| Compound | Symmetry | System | Functional | Remark | Q_eff ∥ c (300 °C, Al antisite-vacancy pair, formation + migration) [eV] | Q_eff ∥ c (300 °C, Ni antisite-vacancy pair, formation + migration) [eV] | Effective activation energy for divacancy-mediated diffusion along the c axis at 300 °C (formation + migration) [eV] | c-axis effective activation energy for diffusion mediated by Ni interstitials at 300 °C, E_f + E_m [eV] |
|---|---|---|---|---|---|---|---|---|
| Ni2Al3 | P-3m1 | 0.2 at.% excess Al | r2SCAN + dilute-defect thermodynamics | this method missed its lab check on diffusion in compounds; a lower path may exist | 3.02 | 7.59 | 4.68 | 6.11 |